According to LAK with a full core hole on r2SCAN geometries, an O atom (neighbours Ga at 1.87 Å (which has 5 O), Ga at 1.91 Å (5 O), In at 2.25 Å (6 O)) in a-InGaO (In:Ga = 1:1) (non-defective cell, melt-quench realization 6, spectrum broadened by 1 eV, photon energies calibrated using the experimental ZnO peak) (remark: such values missed their lab check; a learned potential made the glass) has an onset of the O K-edge absorption (where the cross-section reaches 0.25 Mb) of 531.92 eV, a centroid of the O K-edge absorption (over 528 to 548 eV) of 538.90 eV, a peak energy of the O K-edge absorption (1st of 3 peaks) of 534.4 eV, a peak energy of the O K-edge absorption (2nd of 3 peaks) of 538.0 eV and a peak energy of the O K-edge absorption (3rd of 3 peaks) of 540.0 eV.
At the r2SCAN-D4/SMD//B3LYP-D4 level, the aqueous cleavage of the Si-Si bond of Si(OH)3-SiF3 (a cluster model of silicon) by F⁻ (3 further explicit waters, etchant at 1 mol/L, associative path) (remark: this method missed its lab check) shows a Gibbs energy of the product complex relative to the separated reactants (25 °C) of -95.8 kJ/mol.
At the r2SCAN+rVV10 level, a free-standing (100) film of 6 cation layers cut from antipolar orthorhombic (Pbca) HfO2 (indexed on a 10.0 × 5.2 × 5.0 Å cell, with 1 × (O replaced by 2 Cl) on each face per 26 Å² cell) (remark: not checked against measurements; the bare film is only metastable) shows an energy change from the bare film (per O replaced by 2 Cl, taking up HCl and giving off H2O, negative if favorable) of -1.636 eV and a change in ionisation energy from the bare film (from the bulk band edge, mean of both faces) of 1.06 eV.
At the ωB97M-V/SMD//B3LYP-D4 level, the aqueous cleavage of the Ge-O bond of Ge(OH)3-OGe(OH)3 (a cluster model of GeO2) by HF2⁻ (2 further explicit waters, etchant at 1 mol/L, associative path) (remark: this method missed its lab check) shows a gas-phase electronic part of the Gibbs energy barrier at 25 °C of 38.2 kJ/mol, a continuum solvation part of the Gibbs energy barrier at 25 °C of -27.5 kJ/mol, a zero-point part of the Gibbs energy barrier at 25 °C of -1.8 kJ/mol, a thermal enthalpy part of the Gibbs energy barrier at 25 °C of -2.3 kJ/mol and an entropic (-TΔS) part of the Gibbs energy barrier at 25 °C of 6.7 kJ/mol.
According to HISS, Be on Ga's site next to Ca on Ga's site in wurtzite GaN (P63mc) (net spin 0 μB at charge 0 and 1 μB at charge -1) (remark: the carrier changes its orbital on the way; one vibration describes it poorly; such barriers missed their lab check, and real ones can be far lower) has a classical capture barrier from the configuration-coordinate curves (hole capture at charge -1) of 0.56 eV.
According to HSE06 on r2SCAN geometries, a single interstitial Ni atom in a-Ga2O3 (EF − E_VBM = Eg/2) (remark: not checked against measurements; a learned potential made the glass) has a most stable charge state of 2 e.
According to rev-vdW-DF2, the reaction CH2C(O)CHC(CH2)O* → CH2C(O)CHC(CH)O* + H* on Rh(100) (remark: not checked against measurements) has a reaction energy (each species adsorbed separately) of 0.24 eV.
At the HISS level, interstitial hydrogen near the interface between amorphous Y2O3 and the underlying amorphous SiO2 (depth of 2.0 Å in amorphous SiO2 from interface 1, 1 O neighbor(s) in charge state +1, 1 Si neighbor(s) in charge state -1) (remark: one site in one model; includes a wider rearrangement of the stack; not converged with the cell's size; the same calculation in HSE06 missed its lab check) shows a transition level above valence band of amorphous Y2O3 (+1/-1) of 3.70 eV.
According to r2SCAN with HSE06 band edges, interstitial Ru in Al7BN8 (Cm) (an ordered alloy) (remark: a lower state may be missing; less sure for a partly filled d or f shell; the host's gap may be too narrow) has a transition level above valence band (+2/0) of 2.15 eV, a transition level below conduction band (+2/0) of 2.93 eV, a transition level above valence band (0/-1) of 3.54 eV and a transition level below conduction band (0/-1) of 1.55 eV.
According to r2SCAN+rVV10//rev-vdW-DF2, the BH3* → BH2* + H* step on ruthenium(0001) carrying 3.1 preadsorbed N,N'-dimethylacetamidinate (Me-amd) ligands per nm² (1.59 nm² cell, Me-amd: N,N'-dimethylacetamidinate) (remark: not checked against measurements) has a reaction energy (each species adsorbed separately) of -0.02 eV.
At the RPBE level, O diffusion along the coherent interface of Ir(111) with Ru(0001) (matched at 1:1 surface cells, rotated by 0°, Ru strained by 0.5% and 0.5%) (remark: the same calculation in r2SCAN missed its lab check; an idealized interface) shows an energy of the substitutional O above the most stable state of O there of 0.00 eV and an energy of the interstitial O above the most stable state of O there of 0.38 eV.
According to r2SCAN, diffusion of B interstitials along the Σ3 (111) symmetric tilt boundary with [1-10] tilt axis in CsCl-type RhAl (remark: not checked against measurements) has a segregation energy from the same defect in bulk RhAl (negative if bound) of -3.25 eV.
At the HISS level, a P-for-Si substitution adjacent to a vacant Ge site in zinc-blende SiGe (alloy with ordered site occupancy, spin-only moment 1 μ_B at charge state 0, 0 μ_B at charge state -1) (remark: the same atoms are lower as another defect; such barriers missed their lab check, and real ones can be far lower) shows a classical capture barrier from the configuration-coordinate curves (electron capture at charge 0) of 0.94 eV and a Marcus capture barrier (electron capture at charge 0) of 0.03 eV.
According to r2SCAN+rVV10, the reaction Te-O + H2O → Te-OH + H-O of one molecule with one Te-O bond in a-TeO2 (for cleavage of one 2.13 Å bond selected for a low transition-state energy, where the attacked Te has 4 O neighbors and the departing O has 2 Te neighbors, with an Te–O–Te angle of 112°) (remark: not checked against measurements; a learned potential made the glass; other bonds change too) has an energy of the molecule beside the bond before it reacts (relative to the free gas and the empty glass) of -0.61 eV.
At the r2SCAN level, an O atom (bonded to 1 In and 2 Ga; 3.99 Å from the defect) at an O vacancy holding one H (charge -1; as H on metal; the missing O was bonded to 1 In and 2 Ga; nearest metals Ga at 1.8 Å, In at 2.1 Å, Ga at 2.1 Å, Ga at 3.4 Å and Ga at 3.6 Å) in a-InGaO (In:Ga = 1:5) (remark: such values missed their lab check; a learned potential made the glass; metals trap two of the electrons, and in HSE06 such forms are almost never as stable as charge +1) shows a quadrupole coupling C_Q of ¹⁷O of 5.41 MHz and a field-gradient asymmetry η of 0.48.
At the HSE06 on r2SCAN geometries level, an O atom (bonded to 2 Ga and 1 Zn; 2.94 Å from the defect) at interstitial H (charge -1; as H on metal; nearest metals Ga at 1.5 Å, Ga at 3.3 Å, Zn at 3.3 Å, Ga at 3.3 Å and Ga at 3.4 Å) in a-GaZnO (Ga:Zn = 2:1) (remark: such values missed their lab check; a learned potential made the glass; usually not the lowest form at this charge; includes a lasting rearrangement of the glass) shows a quadrupole coupling C_Q of ¹⁷O of 5.85 MHz.